Simulation summary

| Compound | Space group | Functional | Result |
|---|---|---|---|
| VSbO4 | Pnna | r²SCAN | electron band mass 3.30 m_e |
| K2RhBr2Cl4 | I4/mmm | HSE | theoretical Eg 0.52 eV |
| KCd2IO6 | R3 | r²SCAN | hole effective mass mh* in the (001) plane 14 m_e; effective hole mass along the crystallographic c axis 16 m_e |
| AuGa | Cmcm | r²SCAN | electron occupation of the 5d subshell per gold atom 9.6; barycentre of the filled part of the Au 5d band referenced to the Fermi energy -4.96 eV; electron occupation of the 4s subshell per gallium atom 1.3; barycentre of the filled part of the Ga 4s band referenced to the Fermi energy -6.16 eV; electron occupation of the 4p subshell per gallium atom 2.1; barycentre of the filled part of the Ga 4p band referenced to the Fermi energy -3.99 eV |
| AuAs2 | C2/c | r²SCAN | average volume of gold atoms by Bader partitioning 23.3 Å³; average volume of arsenic atoms by Bader partitioning 21.1 Å³ |
| NiAuGa | C2/m | r²SCAN | N(EF) 0.33 per eV per atom |
| PmZnSbO | P4/nmm | r²SCAN | electron band mass 0.20 m_e |
| Ca2TiNbN4 | P2/m | r²SCAN | N(EF) 0.24 per eV per atom |